First-principles data

1. Sr2GaSbP in P21/m, (100) surface, 20.9 Å film: PBEsol DOS within ~0.2 eV of EF 0.364 states/eV per atom
2. WN2(11-20) slab in P6422, 6.8 Å thick film: PBEsol E_vac − EF 5.17 eV
3. Sc3Pt2Ga in Immm: r2SCAN unit-cell parameter a 3.525 Å, b-axis lattice constant 4.358 Å, lattice parameter c 14.66 Å, calculated density 8.769 g cm⁻³, average nearest-neighbor distance 2.718 Å, average distance from Ga to its 12 nearest neighbors 2.971 Å
4. Zn2TaN3 in Cmc21, (100) surface, 9.7 Å film: PBEsol IP 5.77 eV
5. LaAuGa6 in P4/mmm: PBEsol E_form -0.46 eV/atom
6. CaMgAgGaSe4 in I-4: LDA mean atomic volume 26.5 Å³ per atom
7. Sr3CaZn2(1 1 0) slab in P4mm, 10.9 Å thick film: LDA DOS within ~0.2 eV of EF 1.008 states/eV per atom
8. NbNiGe in Pnma: HSE03 DOS within ~0.4 eV of EF 0.457 states/eV per atom
9. Ti2InN MAX phase, Mg-on-Ti substitution, on 1 of 16 sublattice sites: r2SCAN unit-cell parameter a 3.092 Å, lattice parameter c 13.95 Å, average distance from the dopant site to its 3 nearest neighbors 2.179 Å, change in average atomic volume 0.886 %
10. VMnRuCo in F-43m, (110) surface, 4.1 Å film: r2SCAN (remark: doubtful) E_vac − EF 4.39 eV
11. K6AsBi in P-6m2: PET-OMat-S (machine-learned potential) mean atomic volume 42.9 Å³ per atom
12. Cs3PdH5 in P4/mbm, neutral Cs vacancy (10-fold site), 36-atom cell, from the pure elements: PBEsol formation enthalpy 2.80 eV